Calculated properties

## B2Fe3 in No. 127
DFT-r2SCAN results
largest atomic moment: 2.68 μB
magnetisation: 1.90 T
size of the spin polarisation at Fermi level: 32 %
lead of parallel spins over the best other order: 126 meV per magnetic atom

## LaAc4Pt4 in C2/m
DFT-r2SCAN results
remark: the magnetic order is undecided
largest atomic moment: 0.01 μB
magnetisation: 0.01 T
size of the spin polarisation at Fermi level: 5 %